HSE06 predicts that SrLaAuS3 in Cmcm has a formation energy from the elements of -1.76 eV atom⁻¹. PET-OMat-S (machine-learned potential) gives BeCd4SSe4 in Imm2 a formation energy from the elements of -0.61 eV atom⁻¹. SevenNet-0 (machine-learned potential) gives Ti<sub>5</sub>Ga in Cmmm (+2% uniaxial strain along [001]) (remark: doubtful: it relaxed to a cell whose proportions differ from the given one's by over 8%) a volume of 16.7 Å3/atom. PBEsol predicts that SrMg<sub>2</sub>As<sub>2</sub> in P-3m1 (+3% uniaxial strain along [0001]) has a strain averaged over the two transverse directions of -0.547 %.